In the lab, PdS (P42/m) shows a formation enthalpy of -18 kcal/mol (298 K). HSE06 gives vysotskite (PdS) (#84) a heat of formation of -0.5 eV/atom. BLYP, Reuss's bound, as under hydrostatic pressure predicts that xenotime TbPO4 has a B0 of 121 GPa.